DFT results

1. Al6Ga2Fe (space group P-62m, no. 189): r2SCAN+rVV10 redness a* less yellowness b* 3.3
2. SnHgS (space group Cmme, no. 67): r2SCAN+rVV10 redness a* less yellowness b* 3.2
3. rock-salt YSb (space group Fm-3m): r²SCAN redness a* less yellowness b* -0.4
4. CaRhBi2 (space group P4/nmm), wavelength: 633, thickness: 10: GGA-PBEsol redness a* less yellowness b* -11.3
5. CaMgBi (space group I4/mmm): r2SCAN+rVV10 redness a* less yellowness b* 0.3
6. Ga5Cu3Sr2 (space group Ibam, no. 72): r²SCAN redness a* less yellowness b* -15.4
7. Ac3SnSe2 (space group P-3m1): r2SCAN+rVV10 redness a* less yellowness b* -1.2
8. Ga2ZnTi (space group P4/mmm, no. 123): r²SCAN redness a* less yellowness b* -2.1
9. SrIn2Sn2 (space group P-3m1): r2SCAN+rVV10 redness a* less yellowness b* -0.2
10. Zr2S (space group Pnnm): r²SCAN redness a* less yellowness b* -2.8
11. Al3PtLu3Ge2 (space group P-62m, no. 189): r2SCAN+rVV10 redness a* less yellowness b* 1.1
12. Ga2MoTi3 (space group Cmmm, no. 65): r²SCAN redness a* less yellowness b* -2.7
13. CsCl-type CoTi: r²SCAN redness a* less yellowness b* 7.4
14. GaPt2Mg4Ge (space group P4/mmm, no. 123): r²SCAN redness a* less yellowness b* -4.6
15. Tc4PrSi2 (space group Cmmm, no. 65): r²SCAN redness a* less yellowness b* 5.6
16. BaCdGa3 (space group I-4m2): r²SCAN redness a* less yellowness b* 0.4